MACE-MPA-0 (machine-learned potential) run on TaMoCo6 (space group #123), +4.5% biaxial strain in (001), no Poisson relaxation finished: strain energy = 68.53 meV per atom, mean in-plane normal stress in the tension-positive convention = 18.27 GPa
SevenNet-l3i5 (machine-learned potential) run on perovskite-type Mn4C (space group Pm-3m), -2% biaxial strain in the (111) plane finished: strain energy = 3.961 meV per atom, mean in-plane normal stress in the tension-positive convention = -3.179 GPa
PET-MAD-S 1.6 (machine-learned potential) run on zinc-blende gallium phosphide (space group #216), [110]–[001] shear strain: +1.5% finished: strain energy = 0.896 meV per atom, shear stress = 0.952 GPa
r2SCAN meta-GGA run on GaAlBAs3 (space group #156), +1.6% isotropic strain within the (0001) plane finished: strain energy = 5.640 meV per atom, mean in-plane normal stress in the tension-positive convention = 2.765 GPa
MACE-MPA-0+D3(BJ) (machine-learned potential) run on silica (space group #15), under uniaxial strain of -4.5% in the [010] direction finished: strain energy = 5.170 meV per atom, uniaxial tensile stress (negative in compression) = -2.769 GPa
PET-OMat-S (machine-learned potential) run on NiAs-type IrSn (space group P63/mmc), +4.5% uniaxial strain along [1-100] finished: strain energy = 11.22 meV per atom, uniaxial tensile stress (negative in compression) = 4.104 GPa
GGA-PBE run on Cu5Zn8 (space group #217), +1% isotropic strain within the (001) plane finished: strain energy = 1.350 meV per atom, mean in-plane normal stress in the tension-positive convention = 1.835 GPa
r2SCAN meta-GGA run on In6Se5S, sheet, -1% biaxial strain in its plane finished: strain energy = 1.741 meV per atom, mean in-plane stress (σxx + σyy)/2 (negative in compression) = -0.793 N/m